First-principles data

Formula  System  Theory  O-Si-O angle [degrees]
gaseous SiMe2(OEt)2⁺  doublet, cation of: diethoxydimethylsilane  ωB97X-D3(BJ)  115
gaseous SiMe2(OMe)2⁺  doublet, cation of: dimethoxydimethylsilane  ωB97X-D3(BJ)  115